First-principles data

crystal; space group; case; functional; remark; result
orthorhombic NiSi; Pnma; point defect Co_Ni, chemical potentials bounded by the elemental phases or spontaneous vacancy formation, competing compounds not considered; r²SCAN; not checked against measurements; "heat of solution of bulk cobalt at the Ni-rich limit -0.03 eV; heat of solution of bulk cobalt at the Si-rich limit -0.97 eV"
near-interface Ge dangling bond backed by three Ge, GeO₂ on Ge(111); -; Ge side of interface 1, d = 1.0 Å; r²SCAN; "one site in one model; the same calculation in HSE06 failed its lab check on Si and SiC"; effective correlation energy U_eff at charge state 0 0.36 eV
Ir(111) with adsorbed CH₃NHC; -; -; r2SCAN+rVV10//rev-vdW-DF2; the same calculation in rev-vdW-DF2 missed its lab check; formation energy relative to CH₄(g), NH₃(g) and H₂(g) 1.31 eV
surface step CH₂CHCH* + O* → CHCHCH* + OH* on the (111) face of nickel; -; -; RPBE//rev-vdW-DF2; -; reaction barrier referenced to the separately adsorbed reactants 1.24 eV
bulk SnO₂ (P42/mnm) in which S substitutes for 2.08 mol% of the O (dopant density 1.1×10²¹ cm⁻³); -; periodic array of neutral dopants, at the undoped r2SCAN lattice, site symmetry m; r²SCAN; "not checked against measurements; another form is close in energy, and other methods may prefer it"; "relative c-axis expansion expected on cell optimization 0.344 %; eigenstrain perpendicular to the c axis 0.571 %; linear lattice dilation per unit dopant density 4.31 Å3; calculated Eg(strained) − Eg(unstrained) for the dopant-induced lattice strain alone -0.166 eV"
gas-phase reaction Bi(OMe)3 + H2O → Bi(OH)(OMe)2 + MeOH; -; -; transition-state theory on r2SCAN-D4//PBE0-D3(BJ); "not checked against measurements; the barrier from the reactants' complex may be much higher"; "log10 of the pseudo-first-order rate constant in s⁻¹ at 100 Pa of co-reactant and 200 °C 2.1; log10 of the pseudo-first-order rate constant in s⁻¹ at 100 Pa of co-reactant and 300 °C 2.1; log10 of the pseudo-first-order rate constant in s⁻¹ at 100 Pa of co-reactant and 400 °C 2.1"
amorphous SiO2 of low density; -; one H2O molecule, at one cell's lowest site, centred 2.99 Å from the nearest atom of the undisturbed glass, closest contact H to O 2.39 Å; r2SCAN+rVV10; "not checked against measurements; the glass is a bond-switching model"; "insertion energy (from the gas phase, negative when bound) -0.55 eV; vibrational zero-point contribution to the solution energy E_sol 0.07 eV"
HfO₂ (amorphous); -; reaction Hf-O + HF → Hf-F + H-O of one molecule with one Hf-O bond, after reaction at a single typical 2.01 Å bond, target Hf originally 5-fold coordinated by O, leaving O 3-fold by Hf at 104° and 137° to the bond; r2SCAN+rVV10; "a learned potential made the glass; other bonds change too; the molecule splits at another bond first; the attacked bond doesn't fully break"; "distance between the attacked Hf and the leaving O 2.18 Å; separation between the Hf under attack and the incoming molecule's F 2.04 Å; distance between the F of the molecule and the transferred H 3.50 Å; d(O_leaving–H_transferred) 0.97 Å"